Calculated properties

tetragonal TaZnAl2 (I4/mmm) | PBEsol | volume 15.5 Å^3/atom
hexagonal ScPt2Al3 (P6/mmm) | r2SCAN+SOC | volume 16.5 Å^3/atom
orthorhombic Hf2ZrTi3Nb3Pd3 (Cmm2) | r²SCAN | volume 17.7 Å^3/atom
tetragonal LaRuIrGa2 (I-4m2) | r2SCAN+SOC | volume 18.8 Å^3/atom